RPBE predicts that a (11-20)-oriented surface of Ti3NbAl2 intermetallic (No. 164) has an adsorption energy of N by RPBE of -2.37 eV.
RPBE gives the β-Mn-type Mo3Al2C (110) surface an adsorption energy of N by RPBE of -0.96 eV.
RPBE predicts that the (10-10) surface of Dy2Mn12P7 (P-6) has an adsorption energy of N by RPBE of -1.21 eV.
RPBE gives a (010)-oriented surface of Sr3In3Al2 intermetallic (No. 63) an adsorption energy of N by RPBE of -0.18 eV.
RPBE gives a (001)-oriented surface of CaIr2GaGe (calcium iridium gallium germanide) (No. 129) an adsorption energy of N by RPBE of 0.43 eV.
RPBE predicts that La4GeTe3 (No. 65) has an adsorption energy of N by RPBE of -0.57 eV.
RPBE predicts that a (101)-oriented surface of Cr2P (chromium phosphide) (No. 189) (remark: relaxed again into space group Imm2) has an adsorption energy of N by RPBE of -1.58 eV.
RPBE predicts that the (111) surface of La3Tl (Pm-3m) has an adsorption energy of N by RPBE of -2.16 eV.
RPBE predicts that a (010)-oriented surface of TiAlSi (titanium aluminum silicide) (No. 63) has an adsorption energy of N by RPBE of -0.40 eV.
RPBE gives NiPdTe (P4/nmm) (remark: +2.06 eV on another face) an adsorption energy of N by RPBE of 2.27 eV.
RPBE predicts that the (110) surface of antiperovskite Ca3SnO (Pm-3m) has an adsorption energy of N by RPBE of -0.08 eV.
RPBE predicts that the (001) surface of Hf4NbN4 (I4/m) has an adsorption energy of N by RPBE of -2.79 eV.